Simulation summary

optB88-vdW gives Ru3Si2B2 (Cmmm) a density of states within about 0.2 eV of the Fermi level of 0.288 states/eV per atom.
SevenNet-l3i5 (machine-learned potential) predicts that Zr2Mo2CN3 (Imm2) (+1% uniaxial strain along [010]) has a volume of 11.8 Å³/atom.
HSE06 gives Na2ScSbTe4 (P2/m) a mean electron mass of 0.19 m_e.
When unstrained Cu2ZnSiS4 (wurtz-stannite, Pmn21) is measured, the smallest direct gap is 3.39 eV (single crystal, E perpendicular to c, extrapolated to 0 K, piezoreflectance). r²SCAN gives Cu₂ZnSiS₄ (Pmn2₁, orthorhombic) (uniaxially strained by +0.75% along [001]) a computed smallest direct gap of 1.804 eV.
EV93 predicts that CsMg3CdP3 (Pmm2) has a mean electron mass of 0.40 m_e.
PBEsol gives Y₅P (R-3m, rhombohedral) an energy of formation of -0.48 eV/atom.
In the lab, unstrained HfN (Fm-3m) shows a density of 13.8 g/cm³. r²SCAN predicts that HfN (P-62m, hexagonal) ((0001) biaxial strain, ε = -1.5%) has a lattice constant a of 5.298 Å, a lattice constant c of 3.047 Å, a density of 12.95 g/cm³, a mean distance to the nearest neighbour of 2.179 Å, a shortest distance from Hf to its first shell of neighbours of 2.163 Å and a longest distance from Hf to its first shell of neighbours of 2.213 Å.
r²SCAN predicts that PbOsF₆ (R-3m, rhombohedral) (remark: without LO-TO splitting) has a top optical phonon of 630 cm-1.
HSE06 predicts that Zr₄N (Pm-3m, cubic) has a density of states within about 0.2 eV of the Fermi level of 0.695 states/eV per atom.
PBEsol predicts that Na₃NbO₈ (I-42m, tetragonal) has an energy of formation of -1.38 eV/atom.
r²SCAN gives NiFeCo6 (Cmmm) a longitudinal speed of sound in a polycrystal of 5.965 km/s, a transverse speed of sound in a polycrystal of 3.037 km/s and an elastic Debye temperature of 456.8 K.
r2SCAN+D3(BJ) predicts that spinel Mg₂GeO₄ (at 10 GPa) has a mean electron mass of 0.37 m_e.
PET-OMat-S (machine-learned potential) gives Ta₃Ru₄Zn (R-3m, rhombohedral) a bulk modulus of 233 GPa.
PBEsol gives Rh5CuAl6 (Cmmm) a density of states within about 0.4 eV of the Fermi level of 0.385 states/eV per atom, a shear modulus (Hill average) of 66.40 GPa, a Young's modulus (Hill average) of 179.1 GPa, a Poisson's ratio (Hill average) of 0.348, a longitudinal speed of sound in a polycrystal of 6.048 km/s and a transverse speed of sound in a polycrystal of 2.917 km/s.
HSE06 predicts that K₂CaTiSe₄ (P2/m, monoclinic) has a density of 3.724 g/cm³, a mean distance to the nearest neighbour of 2.807 Å, a lattice constant a of 7.119 Å, a lattice constant b of 3.997 Å, a lattice constant c of 7.880 Å and a β of the conventional cell of 106.5 °.
BEEF-vdW gives Sr3Ca3SeTeS4 (C2) a volume of 28.2 Å³/atom.